Computed values

At the r2SCAN meta-GGA level, Mn2GaV2Se8 (space group Imm2, #44) shows a G of 26.8 GPa, a modulus of elasticity in tension of 68.3 GPa, a ν of 0.28, a theoretical density of 5.30 g cm⁻³, a B of 50.6 GPa and a universal anisotropic index of 0.56.